First-principles data

r²SCAN+rVV10 predicts that the reaction O-Co(C5H5)* + H2O2 → O-Co(OOH)* + CpH (co-reactant's ligand exchange; following O-H* + CoCp2 → O-Co(C5H5)* + CpH; the grafted Co is bonded to one O and one OH of the surface) on hydroxylated α-cristobalite SiO₂(101) with 4.9 single silanols per nm² (surface supercell of 1.63 nm²) (remark: this method missed its lab check on barriers; a lower path may exist; a spin crossing wasn't calculated; the reference surface isn't in its lowest form; the reference surface relaxed to a lower form; the surface rearranged as it relaxed) has an activation energy from the adsorbed state of 0.89 eV, a relative energy of the transition state (zero = separated reactants) of -0.10 eV, an Eb,rev referenced to the adsorbed products of 0.64 eV and an effective energy barrier including the desorption step (largest climb from any state to any later state) of 1.34 eV.

rev-vdW-DF2//r²SCAN+rVV10 predicts that the reaction P(SiH3)3(g) → P(SiH3)2* + SiH3* (dissociative adsorption; P(SiH3)2 goes to the Si adatom and SiH3 to the Si rest atom) at an adatom and the nearest rest atom (bare Si and bare Si) on adatom-reconstructed clean Si(111)-2×2 (surface supercell of 1.54 nm²) (remark: r2SCAN+rVV10 missed its lab check on barriers; a spin crossing wasn't calculated; the surface has already gained unpaired spins) has an activation energy from the adsorbed state of 0.13 eV and an overall energy barrier (largest rise from any state to a later one) of 0.13 eV.

RPBE//r²SCAN+rVV10 gives the etch step (*N)2(*NH)SiF + HF(g) + HF(g) → (*N)(*NH)SiF2 + *NH + HF(g) (HF breaking the Si-N back bond (to *N), with a second HF as the proton's relay) on β-Si₃N₄(0001) with a mixed termination of 6.0 OH nm⁻² and 6.0 NH nm⁻² (in-plane cell area of 1.50 nm²) (remark: r2SCAN+rVV10 missed its lab check on barriers; the surface is metastable, as it has a lower form) an activation energy from the adsorbed state of 1.37 eV.

r²SCAN+rVV10 gives the reaction Br* + H* → HBr(g) (recombinative desorption) at the two atoms of one dimer (Ge-Br and Ge-H) on otherwise Cl-covered Ge(001) with a (2×1) reconstruction (surface supercell of 2.56 nm²) (remark: this method missed its lab check on barriers) an activation energy Ea of 1.60 eV, an Eb,rev referenced to the adsorbed products of 0.06 eV and an effective energy barrier including the desorption step (largest climb from any state to any later state) of 2.16 eV.

r²SCAN+rVV10 gives the reaction GeH4 → GeH3* + H* (dissociative adsorption) on adsorbate-free Cu(111) (surface supercell of 0.88 nm²) (remark: this method missed its lab check on barriers; no saddle was found) an activation barrier relative to the start of the reaction pathway of 0.00 eV.

HSE06-D3(BJ)//r²SCAN+rVV10 gives the ligand transfer F* + Ga(NMe2)3 → NMe2* + GaF(NMe2)2, which hands NMe2 to a top Al atom (originally bonded to 2 O and 2 F) on am-Al₂O₃ with 7.2 F per nm² of surface (cell area 1.11 nm²) (remark: r2SCAN+rVV10 missed its lab check on barriers; a higher saddle may lie on the way; one patch of a glass that a learned potential made; the surface is metastable, as it has a lower form) an activation energy from the adsorbed state of 1.20 eV, an apparent activation barrier relative to the separated reactants of -1.01 eV, a reverse barrier height referenced to the adsorbed products of 0.22 eV and an overall activation barrier including product desorption (maximum energy increase from any state to a subsequent one) of 2.39 eV.

RPBE//r²SCAN+rVV10 predicts that the ligand transfer Cl* + HI → I* + HCl, which hands I to a top Mg atom (originally bonded to 5 Cl) on MgCl₂ (10-14) surface (cell area 1.56 nm²) (remark: r2SCAN+rVV10 missed its lab check on barriers; a lower path may exist; the saddle may be that of another motion) has an activation energy from the adsorbed state of 0.72 eV, an apparent activation barrier relative to the separated reactants of 0.75 eV and a reverse barrier height referenced to the adsorbed products of 0.08 eV.

rev-vdW-DF2//r²SCAN+rVV10 gives the etch step *Y + *OH + HF(g) + HF(g) → *Y-F + HF(g) + H2O(g) (HF turning OH into H2O, with a second HF as the proton's relay) on hydroxylated bixbyite Y2O3(111), with 3.1 bridging OH per nm² (cell area 1.94 nm²) (remark: not checked against measurements; a barrierless path may exist; a higher saddle may lie on the way; the saddle covers only a later part of the step; the saddle may be that of another motion) an Ea from the initial state of the path of 0.12 eV, an apparent activation barrier relative to the separated reactants of -2.24 eV and an overall activation barrier including product desorption (maximum energy increase from any state to a subsequent one) of 1.76 eV.